Simulation summary

GGA-PBEsol gives Cs2AgInCl6 double perovskite (Fm-3m) (remark: doubtful) a static k value of 9.9.